Simulation summary

We ran DFT (r2SCAN) on BeRh2O4 (211) (Fd-3m, cubic) and found that its E_surf is 1.81 J m-2.

When CaPt (110) (Pm-3m, cubic) is calculated with r2SCAN+rVV10, the E_surf is 1.06 J m-2.

We ran DFT-PBE on the (100) surface of La3Sc (Pm-3m) and found that its E_surf is 0.82 J m-2.

We ran DFT-PBE on the (201) surface of Th3Sn2 (P4/mbm) and found that its E_surf is 1.09 J m-2.

When LuRu2Ge2 (001) (I4/mmm, tetragonal) is calculated with r2SCAN+rVV10, the E_surf is 1.49 J m-2.

When Pt7Si3 (110) (Im-3m, cubic) is calculated with DFT (r2SCAN), the E_surf is 0.54 J m-2.

When RbIr2P2 (001) (I4/mmm, tetragonal) (different surface termination) is calculated with r2SCAN+rVV10, the E_surf is 0.73 J m-2.

When LaRh2Ge2 (001) (I4/mmm, tetragonal) is calculated with DFT (r2SCAN), the E_surf is 1.16 J m-2.

We ran DFT-PBE on ZrIr (111) (Pm-3m, cubic) and found that its E_surf is 1.51 J m-2.

We ran DFT-PBE on ReIr2 (105) (I4/mmm, tetragonal) and found that its E_surf is 2.75 J m-2.

We ran DFT (r2SCAN) on PtTh2N2 (01-11) (P-3m1, trigonal) and found that its E_surf is 0.88 J m-2.

When ThNi3Al2 (100) (Cmmm, orthorhombic) (treated as non-magnetic) is calculated with r2SCAN+rVV10, the E_surf is 2.02 J m-2.